DFT results

Q: What does MACE-MPA-0 (machine-learned potential) give for Cs2NaInBr3Cl3 in Fmm2 (remark: doubtful: the cell and its end members may not have kept one structure)?
A: The E_mix (ref. Cs2NaInCl6 and Cs2NaInBr6, both Fm-3m) is 5.784 meV/atom.